DFT results

BaSr4N2Se2 [C2/m], on the lattice of BaSr4N2S2 / r²SCAN+D3(BJ) (remark: without LO-TO splitting) / highest zone-center phonon 398 cm-1
monoclinic VTaC [No. 11] / optB88-vdW / density of states within about 0.2 eV of the Fermi level 0.422 states/eV per atom